Simulation summary

Compound; Space group; Theory; Volume [Å³ per atom]
Ga2TeSe4; #87; DFT-PBEsol; 25